DFT results

crystal; method; remark; 0 K thermochemical limit for the reaction [eV]
reaction Nb(NH2)3(g) + e⁻ → Nb(NH2)2⁺(g) + NH2⁻(g) + e⁻; r2SCAN-D4//ωB97X-D3(BJ); not checked against measurements; 9.50
MoFCl3 + Cl⁺ + 2e⁻ channel in the electron ionization of gas-phase MoFCl4; r2SCAN-D4//ωB97X-D3(BJ); not checked against measurements; 15.39
gas-phase electron–GeH(OH) collision process yielding the Ge(OH)⁺ fragment ion, a neutral H atom and 2 free electrons; PBE0-D3(BJ)//ωB97X-D3(BJ); not checked against measurements; 9.67
gas-phase electron–CF2Cl collision process yielding the CFCl⁺ fragment ion, a neutral F atom and 2 free electrons; B2GP-PLYP-D3(BJ)//ωB97X-D3(BJ); not checked against measurements; 13.99
the gas-phase dissociative electron attachment e⁻ + SnH2I2 → SnHI2 + H⁻; PBE0-D3(BJ)//ωB97X-D3(BJ); not checked against measurements; 2.17
gas-phase ion-pair formation e⁻ + GeH2(OMe)2 → GeH(OMe)2⁺ + H⁻ + e⁻; ωB97M-V//ωB97X-D3(BJ); not checked against measurements; 9.75
dissociative electron attachment to gas-phase Mo(OH) giving Mo⁻ + OH; CCSD(T)//ωB97X-D3(BJ); not checked against measurements; 2.88
ion-pair production in the gas phase (e + Ru(C2H4)(CO)4 → C2H4⁺ + Ru(CO)4⁻ + e); B2GP-PLYP-D3(BJ)//ωB97X-D3(BJ); not checked against measurements; 9.57
MoOF2 + F⁺ + 2e⁻ channel in the electron ionization of gas-phase MoOF3; PBE0-D3(BJ)//ωB97X-D3(BJ); not checked against measurements; 21.99
gas-phase dissociative electron attachment e⁻ + AlH2Me → AlHMe + H⁻; B2GP-PLYP-D3(BJ)//ωB97X-D3(BJ); not checked against measurements; 3.02
gas-phase ion-pair formation e⁻ + GeMe(OH)3 → GeMe(OH)2⁺ + OH⁻ + e⁻; ωB97M-V//ωB97X-D3(BJ); not checked against measurements; 9.74
the gas-phase ion-pair formation e⁻ + CoCp(CO)(N2) → CoCp(N2)⁻ + CO⁺ + e⁻; r2SCAN-D4//ωB97X-D3(BJ); "not checked against measurements; the double hybrid and the other functionals disagree; a ground state's spin is unsure"; 14.77
reaction Sn(SH)2(g) + e⁻ → Sn(SH)⁺(g) + SH⁻(g) + e⁻; PBE0-D3(BJ)//ωB97X-D3(BJ); not checked against measurements; 7.96
gas-phase ion-pair formation e⁻ + Ga(OMe) → Ga⁺ + OCH3⁻ + e⁻; PBE0-D3(BJ)//ωB97X-D3(BJ); not checked against measurements; 8.56
the gas-phase dissociative ionization e⁻ + MoO2Cl(NMe2) → MoO2Cl + NMe2⁺ + 2 e⁻; r2SCAN-D4//ωB97X-D3(BJ); "not checked against measurements; a ground state's spin is unsure; the ion is taken intact, though it has a lower isomer"; 12.24
the gas-phase ion-pair formation e⁻ + Si(O)MeF → Si(O)Me⁺ + F⁻ + e⁻; B2GP-PLYP-D3(BJ)//ωB97X-D3(BJ); not checked against measurements; 11.12